DFT results

r2SCAN+rVV10 gives SnH3BrClF (space group No. 62) (remark: doubtful: the result may have an error that comes from the set-up or the analysis) an average electron effective mass of 2.93 m_e. GLLB-SC gives Pb2Ti4O9F2 (space group No. 12) an average electron effective mass of 2.07 m_e.